gamma′-GaSe (No. 166), electrons in the conduction band / r2SCAN + spin-orbit coupling / Seebeck coefficient at 300 K (doping 1e+18 per cm³): -284 μV/K / Seebeck coefficient at 300 K (doping 1e+19 per cm³): -160 μV/K / Seebeck coefficient at 300 K (doping 1e+20 per cm³): -89 μV/K / Seebeck coefficient at 300 K (doping 1e+21 per cm³): -45 μV/K
rock-salt TbSb, positive charge carriers (holes) / r2SCAN + spin-orbit coupling (remark: The undoped crystal's own electrons and holes change the coefficient by 10 μV/K or more up to 10²¹ per cm³ at 300 K, up to 10²¹ at 600 K and up to 10²¹ at 900 K, and the second set's often at heavier doping and lower temperature too. Those values, of which some even have their sign reversed, hang on the overlap, and on giving electrons and holes the same relaxation time. r2SCAN can close a real gap. In the DFT code and without spin-orbit coupling, HSE06 gives these bands no gap) / Seebeck coefficient at 300 K (doping 1e+18 per cm³): -7 μV/K / Seebeck coefficient at 300 K (doping 1e+19 per cm³): -7 μV/K / Seebeck coefficient at 300 K (doping 1e+20 per cm³): -6 μV/K / Seebeck coefficient at 300 K (doping 1e+21 per cm³): 3 μV/K
La2Cu2O2TeSe (No. 99), positive charge carriers (holes) / r2SCAN + spin-orbit coupling / Seebeck coefficient at 300 K (doping 1e+18 per cm³): 456 μV/K / Seebeck coefficient at 300 K (doping 1e+19 per cm³): 265 μV/K / Seebeck coefficient at 300 K (doping 1e+20 per cm³): 116 μV/K / Seebeck coefficient at 300 K (doping 1e+21 per cm³): 47 μV/K
Ba(BrO3)2·H2O (No. 15), positive charge carriers (holes) / r2SCAN + spin-orbit coupling (remark: The holes are so heavy that they may hop rather than move in bands, which the calculation assumes) / Seebeck coefficient at 300 K (doping 1e+18 per cm³): 759 μV/K / Seebeck coefficient at 300 K (doping 1e+19 per cm³): 561 μV/K / Seebeck coefficient at 300 K (doping 1e+20 per cm³): 362 μV/K / Seebeck coefficient at 300 K (doping 1e+21 per cm³): 163 μV/K
NaCaIrH6 (F-43m), electrons / HSE06 + spin-orbit coupling / Seebeck coefficient at 300 K (doping 1e+18 per cm³): -506 μV/K / Seebeck coefficient at 300 K (doping 1e+19 per cm³): -310 μV/K / Seebeck coefficient at 300 K (doping 1e+20 per cm³): -132 μV/K / Seebeck coefficient at 300 K (doping 1e+21 per cm³): -34 μV/K
SrY2Si2S8 (Cc), electrons / HSE06 + spin-orbit coupling / Seebeck coefficient at 300 K (doping 1e+18 per cm³): -685 μV/K / Seebeck coefficient at 300 K (doping 1e+19 per cm³): -487 μV/K / Seebeck coefficient at 300 K (doping 1e+20 per cm³): -289 μV/K / Seebeck coefficient at 300 K (doping 1e+21 per cm³): -97 μV/K
SrSc2O4 (No. 63), positive charge carriers (holes) / r2SCAN + spin-orbit coupling / Seebeck coefficient at 300 K (doping 1e+18 per cm³): 713 μV/K / Seebeck coefficient at 300 K (doping 1e+19 per cm³): 515 μV/K / Seebeck coefficient at 300 K (doping 1e+20 per cm³): 322 μV/K / Seebeck coefficient at 300 K (doping 1e+21 per cm³): 154 μV/K
SrBi2O4 (No. 12), positive charge carriers (holes) / r2SCAN + spin-orbit coupling / Seebeck coefficient at 300 K (doping 1e+18 per cm³): 687 μV/K / Seebeck coefficient at 300 K (doping 1e+19 per cm³): 489 μV/K / Seebeck coefficient at 300 K (doping 1e+20 per cm³): 293 μV/K / Seebeck coefficient at 300 K (doping 1e+21 per cm³): 116 μV/K
AgAlTe2 (I-42d), electrons / r2SCAN + spin-orbit coupling / Seebeck coefficient at 300 K (doping 1e+18 per cm³): -247 μV/K / Seebeck coefficient at 300 K (doping 1e+19 per cm³): -90 μV/K / Seebeck coefficient at 300 K (doping 1e+20 per cm³): -29 μV/K
K2ScSi4O10F (No. 87), positive charge carriers (holes) / HSE06 + spin-orbit coupling / Seebeck coefficient at 300 K (doping 1e+18 per cm³): 682 μV/K / Seebeck coefficient at 300 K (doping 1e+19 per cm³): 483 μV/K / Seebeck coefficient at 300 K (doping 1e+20 per cm³): 287 μV/K / Seebeck coefficient at 300 K (doping 1e+21 per cm³): 101 μV/K
SrY2O4 (Cmcm), holes / r2SCAN + spin-orbit coupling / Seebeck coefficient at 300 K (doping 1e+18 per cm³): 710 μV/K / Seebeck coefficient at 300 K (doping 1e+19 per cm³): 511 μV/K / Seebeck coefficient at 300 K (doping 1e+20 per cm³): 315 μV/K / Seebeck coefficient at 300 K (doping 1e+21 per cm³): 132 μV/K
NaBe4SbO7 (P63mc), holes / r2SCAN + spin-orbit coupling / Seebeck coefficient at 300 K (doping 1e+18 per cm³): 769 μV/K / Seebeck coefficient at 300 K (doping 1e+19 per cm³): 571 μV/K / Seebeck coefficient at 300 K (doping 1e+20 per cm³): 373 μV/K / Seebeck coefficient at 300 K (doping 1e+21 per cm³): 178 μV/K
CsDyS2 (No. 194), positive charge carriers (holes) / r2SCAN + spin-orbit coupling / Seebeck coefficient at 300 K (doping 1e+18 per cm³): 576 μV/K / Seebeck coefficient at 300 K (doping 1e+19 per cm³): 378 μV/K / Seebeck coefficient at 300 K (doping 1e+20 per cm³): 190 μV/K / Seebeck coefficient at 300 K (doping 1e+21 per cm³): 65 μV/K
ZnWN2 (No. 194), positive charge carriers (holes) / r2SCAN + spin-orbit coupling (remark: The undoped crystal's own electrons and holes change the coefficient by 10 μV/K or more up to 10¹⁸ per cm³ at 600 K and up to 10¹⁹ at 900 K, and the second set's often at heavier doping and lower temperature too. Those values, of which some even have their sign reversed, hang on the gap, and on giving electrons and holes the same relaxation time. r2SCAN usually makes a gap too narrow. HSE06 gives these bands a gap of 0.95 eV) / Seebeck coefficient at 300 K (doping 1e+18 per cm³): 438 μV/K / Seebeck coefficient at 300 K (doping 1e+19 per cm³): 243 μV/K / Seebeck coefficient at 300 K (doping 1e+20 per cm³): 85 μV/K
AgCuS (No. 62), electrons in the conduction band / r2SCAN + spin-orbit coupling (remark: The undoped crystal's own electrons and holes change the coefficient by 10 μV/K or more up to 10¹⁸ per cm³ at 600 K and up to 10¹⁹ at 900 K, and the second set's often at heavier doping and lower temperature too. Those values hang on the gap, and on giving electrons and holes the same relaxation time. r2SCAN usually makes a gap too narrow. HSE06 gives these bands a gap of 1.23 eV) / Seebeck coefficient at 300 K (doping 1e+18 per cm³): -560 μV/K / Seebeck coefficient at 300 K (doping 1e+19 per cm³): -364 μV/K / Seebeck coefficient at 300 K (doping 1e+20 per cm³): -188 μV/K / Seebeck coefficient at 300 K (doping 1e+21 per cm³): -79 μV/K
NaCl-type RbI, positive charge carriers (holes) / HSE06 + spin-orbit coupling / Seebeck coefficient at 300 K (doping 1e+18 per cm³): 620 μV/K / Seebeck coefficient at 300 K (doping 1e+19 per cm³): 422 μV/K / Seebeck coefficient at 300 K (doping 1e+20 per cm³): 231 μV/K / Seebeck coefficient at 300 K (doping 1e+21 per cm³): 84 μV/K